Simulation summary

optB88-vdW run on GaSe [C2/m, #12] finished: conduction-band effective mass = 0.25 mₑ; vs observed: GaSe (phase not stated): electron mass 1.6 m_e (along c)
r2SCAN run on CsLiSO [P3m1, #156], at the lattice parameters of RbLiSO finished: conduction-band effective mass = 0.73 mₑ
PBEsol run on YGaAlN3 [Imm2, #44], at the lattice parameters of InGaAlN3 finished: conduction-band effective mass = 0.42 mₑ
PBEsol run on beta-Si3N4 finished: conduction-band effective mass = 0.50 mₑ; vs observed: Si3N4 (amorphous): electron mass 0.5 m_e (film, approximate value)
GLLB-SC run on Na2HgO2 [I4/mmm, #139], +1.6% (001) biaxial strain finished: conduction-band effective mass = 0.79 mₑ
LDA run on ordered CdS0.2Te0.8 [R3m, #160] (remark: doubtful: the gap is so narrow that the bands may be inverted) finished: conduction-band effective mass = 0.05 mₑ
PBEsol run on ScInO3 [C2/m, #12], at the lattice parameters of GaInO3 finished: conduction-band effective mass = 0.44 mₑ
PBE run on cubic perovskite PbSnO3 finished: conduction-band effective mass = 0.23 mₑ